## vanadium-substituted Se site in free-standing monolayer 2H-WSe2
DFT-HSE06 results
remark: a hybrid suits the metal reservoir poorly; a lower bound, as the guest's own compounds aren't counted; not checked against measurements
neutral defect formation energy (W-rich, V from bcc V): 2.31 eV
neutral defect formation energy (Se-rich, V from bcc V): 3.28 eV

## Hf on Mo's site beside a vacancy of Se in free-standing monolayer 2H-MoSe2
rev-vdW-DF2 results
remark: not checked against measurements
formation energy when neutral (from hcp Hf, bcc Mo and solid Se): 2.15 eV

## N_S point defect in unsupported puckered 2D GeS
DFT-HSE06 results
remark: a lower bound, as the guest's own compounds aren't counted; not checked against measurements
formation energy of the neutral defect under Ge-rich conditions, with μ_N referenced to N2 gas: 1.75 eV
formation energy of the neutral defect under S-rich conditions, with μ_N referenced to N2 gas: 2.19 eV

## Ti on Hf's site in free-standing monolayer 1T-HfSe2
r²SCAN+rVV10 results
remark: not checked against measurements
formation energy when neutral (from hcp Ti and hcp Hf): 0.86 eV

## S-substitutional Cu in freestanding ML 2H-WS2
rev-vdW-DF2 results
remark: a lower bound, as the guest's own compounds aren't counted; not checked against measurements
defect formation energy in the neutral charge state, W-rich limit, bulk fcc Cu as the Cu reservoir: 2.61 eV
defect formation energy in the neutral charge state, S-rich limit, bulk fcc Cu as the Cu reservoir: 3.86 eV

## S-site CO substitutional in a freestanding trigonal-prismatic (2H) MoS2 monolayer
DFT-HSE06 results
remark: a lower bound, as the guest's own compounds aren't counted; not checked against measurements
formation energy of the neutral defect under Mo-rich conditions, with C from graphite and O from O2 gas: -0.03 eV
formation energy of the neutral defect under S-rich conditions, with C from graphite and O from O2 gas: 1.44 eV

## N on Si's site in free-standing monolayer WSi2N4
rev-vdW-DF2 results
remark: not checked against measurements
formation energy when neutral (from N2 gas and diamond-structure Si): 8.90 eV

## NH group replacing one S atom in a suspended 1T-HfS2 monolayer
rev-vdW-DF2 results
remark: a lower bound, as the guest's own compounds aren't counted; not checked against measurements
ΔHf of the neutral defect, Hf-rich, N referenced to N2 gas and H to H2 gas: -2.31 eV
ΔHf of the neutral defect, S-rich, N referenced to N2 gas and H to H2 gas: 0.04 eV

## ZrNCl (β form, freestanding monolayer) with N in place of one Zr atom
DFT-HSE06 results
remark: not checked against measurements
formation energy when neutral (from N2 gas and hcp Zr): 10.93 eV

## Te-substitutional Sb in freestanding ML 2H-MoTe2
r²SCAN+rVV10 results
remark: a lower bound, as the guest's own compounds aren't counted; not checked against measurements
formation enthalpy of the neutral defect in the Mo-rich limit, with the Sb chemical potential set by solid Sb: 1.00 eV
formation enthalpy of the neutral defect in the Te-rich limit, with the Sb chemical potential set by solid Sb: 1.33 eV

## Sb_Se in free-standing monolayer InSe
rev-vdW-DF2 results
remark: a lower bound, as the guest's own compounds aren't counted; not checked against measurements
formation enthalpy of the neutral defect in the In-rich limit, with the Sb chemical potential set by solid Sb: 1.13 eV
formation enthalpy of the neutral defect in the Se-rich limit, with the Sb chemical potential set by solid Sb: 2.02 eV

## Au adatom defect in free-standing monolayer h-BN
r²SCAN+rVV10 results
remark: not checked against measurements
neutral defect formation energy referenced to fcc Au: 3.27 eV